Calculated properties

GaAs(110) with an overlayer of HfO2, Hf atom (bonded to 7 O at 2.01 to 2.24 Å; 3.0 Å into the amorphous HfO2 from the interface) in a stack
functional: DFT-HSE06
remark: one small model of the interface
intrinsic-atomic-orbital (IAO) charge of Hf (ground state): 1.54 e

1L WSe2 covered by amorphous HfO2, Hf atom (bonded to 6 O at 2.03 to 2.15 Å; 6.0 Å into the amorphous HfO2 from the interface) in a stack
functional: HSE06 on HSE06+D3(BJ) geometries
remark: one small model of the interface
intrinsic-atomic-orbital (IAO) charge of Hf (ground state): 1.60 e

HfO2/SiO2 on Si(001) (model 2), Hf atom (bonded to 6 O at 2.05 to 2.22 Å; 3.9 Å into the amorphous HfO2 from the SiO2/HfO2 interface nearest the channel's upper face) in a stack
functional: DFT-HSE06
remark: one small model of the interface
intrinsic-atomic-orbital (IAO) charge of Hf (ground state): 1.51 e

amorphous HfO2 on an amorphous In3GaZn2O8 substrate, Hf atom (bonded to 5 O at 1.93 to 2.11 Å; 4.5 Å from the defect's centre; 1.5 Å into the amorphous HfO2 from the interface) at an O vacancy with added H (charge +1; 0.4 Å into the amorphous HfO2 from the interface) in a stack
functional: DFT-HSE06
remark: one small model of the interface; atoms move off their sites; the passivant doesn't stay bonded at the defect
intrinsic-atomic-orbital (IAO) charge of Hf (ground state): 1.46 e

amorphous HfO2 on an amorphous Al2O3 substrate, Hf atom (bonded to 6 O at 1.97 to 2.49 Å; 3.8 Å from the defect's centre; 0.5 Å into the amorphous HfO2 from the interface) at an O vacancy (charge 0; 4.1 Å into the amorphous HfO2 from the interface) in a stack
functional: DFT-HSE06
remark: one small model of the interface
intrinsic-atomic-orbital (IAO) charge of Hf (ground state): 1.59 e

1L MoS2 covered by amorphous HfO2, Hf atom (bonded to 7 O at 2.03 to 2.30 Å; 2.3 Å into the amorphous HfO2 from the interface) in a stack
functional: HSE06 on HSE06+D3(BJ) geometries
remark: one small model of the interface
intrinsic-atomic-orbital (IAO) charge of Hf (ground state): 1.57 e

amorphous HfO2 on an amorphous SiO2 substrate, Hf atom (bonded to 1 H at 1.80 Å and 5 O at 2.05 to 2.31 Å; bonded to the added H; 1.0 Å into the amorphous HfO2 from the interface) at interstitial H (charge -1; 0.5 Å into the amorphous SiO2 from the interface) in a stack
functional: DFT-HSE06
remark: one small model of the interface; includes a wider rearrangement of the stack
intrinsic-atomic-orbital (IAO) charge of Hf (ground state): 1.45 e

o-phase Hf0.5Zr0.5O2(100) on an amorphous SiO2 layer, Hf atom (bonded to 6 O at 2.05 to 2.10 Å; 2.3 Å from the defect's centre; 4.2 Å into the orthorhombic Hf0.5Zr0.5O2 from the interface) at an O vacancy (charge +2; 3.0 Å into the orthorhombic Hf0.5Zr0.5O2 from the interface) in a stack
functional: DFT-HSE06
remark: one small model of the interface; the alloy is an ordered stand-in
intrinsic-atomic-orbital (IAO) charge of Hf (ground state): 1.51 e

amorphous HfO2 on an amorphous InGaZnO4 substrate, Hf atom (bonded to 4 O at 1.95 to 2.01 Å and 1 F at 2.30 Å; bonded to the added F; 1.4 Å into the amorphous HfO2 from the interface) at an O vacancy with added F (charge +1; 0.8 Å into the amorphous InGaZnO4 from the interface) in a stack
functional: DFT-HSE06
remark: one small model of the interface; includes a wider rearrangement of the stack; atoms move off their sites
intrinsic-atomic-orbital (IAO) charge of Hf (ground state): 1.57 e

HfO2 on (001)-oriented Ge, Hf atom (bonded to 6 O at 2.01 to 2.34 Å; 5.9 Å into the amorphous HfO2 from the interface) in a stack
functional: DFT-HSE06
remark: one small model of the interface
intrinsic-atomic-orbital (IAO) charge of Hf (ground state): 1.61 e